Calculated properties

monoclinic Hg5 S2 Se1 Te2 (space group C2/m); r²SCAN+rVV10; density of states within about 0.2 eV of the Fermi energy: 0.367 states/eV per atom
tetragonal Ag2 Ca1 Ge2 (space group I4/mmm), uniaxially strained by +1% along [110]; PBEsol; density of states within about 0.2 eV of the Fermi energy: 0.289 states/eV per atom; strain-induced change in total energy: 0.342 meV per atom; axial stress under uniaxial loading (tensile positive): 0.537 GPa
trigonal Ge1 O6 Ru2 (space group P-31m); PBEsol; density of states within about 0.2 eV of the Fermi energy: 0.585 states/eV per atom; spin polarization near the Fermi level: 32.01 %; maximum spin magnetic moment on a single atom: 0.593 μ_B
hexagonal hafnium(IV) telluride (space group P63mc), P = 4.5 GPa; r²SCAN+D3(BJ); density of states within about 0.2 eV of the Fermi energy: 0.266 states/eV per atom
tetragonal Co1 P2 Rh1 Sr1 (space group I-4m2); LDA; density of states within about 0.2 eV of the Fermi energy: 0.715 states/eV per atom
C49 zirconium disilicide, under biaxial strain of -3% in the (001) plane, other dimensions fixed; OFR2; density of states within about 0.2 eV of the Fermi energy: 0.186 states/eV per atom; strain-induced change in total energy: 29.58 meV per atom; ⟨σ∥⟩ (tension positive): -10.15 GPa
BaSc2Y (space group P4/mmm); r2SCAN; density of states within about 0.2 eV of the Fermi energy: 1.964 states/eV per atom; Fermi-surface average of vF: 1.845 10⁵ m/s; ħω_p (directional average): 2.583 eV; intraband plasma frequency ωp (E ∥ ab): 2.976 eV; c-axis unscreened plasma energy: 1.518 eV; mean ρ0 × λ over crystal directions: 16.31 10⁻¹⁶ Ω m²
hexagonal Ca1 P1 Pt1 (space group P-6m2); MS2; density of states within about 0.2 eV of the Fermi energy: 0.398 states/eV per atom; Fermi-surface average of vF: 6.832 10⁵ m/s